compound  theory  result
Cu Σ9(114) GB with S substituted at the compressed site  r2SCAN (our DFT code, on a learned potential's structure, mesh ang: 32)  segregation energy per defect -0.0900 eV
P for Ge in the film (site 6, with 7 Ti, 1 Ge and 1 Si as neighbours) at a contact of amorphous Ti0.50(Si,Ge)0.50 on Si0.5Ge0.5, sample 4  DFT (r2SCAN)  volume change on adding the dopant 0.234 Å^3; residual energy following removal of the dopant impurity 0.00086 eV; size of the volume change retained after the dopant is taken out 0.19 Å^3
oxygen on a -1.3% strained zirconium (0001) surface with a layer of hafnium just beneath the top atomic layer  HSE06 (VASP, free layers: 3, k points: 12, layers: 6)  adsorption energy of oxygen at a coverage of 1/4 ML -6.14 eV; Δφ(θ = 1/4 ML) -0.40 eV
atomic oxygen on the Tc monolayer supported on Co/Ru(0001)  r2SCAN (VASP, four layers)  differential O chemisorption energy (1/2 → 1 ML) -3.19 eV